DFT results

With HISS, we obtain for N on Si's site with added H near the interface of nitrided SiO2 on 4H-SiC(11-20) (2.3 Å into the 4H-SiC from interface 1) (remark: one site in one model; one charge is only metastable; the passivant doesn't stay bonded at the defect; includes a wider rearrangement of the stack; the same calculation in HSE06 missed its lab check) a thermodynamic charge-state transition energy (0/-1) measured from the valence band top of 4H-SiC of 6.47 eV and a thermodynamic charge-state transition energy (0/-2) measured from the valence band top of 4H-SiC of 4.85 eV.